First-principles data

interstitial-type O defect near the boundary of non-crystalline HfO₂ on non-crystalline SiO₂ (on the amorphous HfO₂ side of interface 1 at 1.3 Å, 3 Hf neighbours in the +1 state and 1 Hf + 1 Si in the -2 state) was studied in HSE06 hybrid DFT (remark: one site in one model; its depth differs with its charge; this method missed its lab check), where its isotropic O-17 hyperfine coupling of the atom with the most spin (charge state -1) equals -42.2 MHz.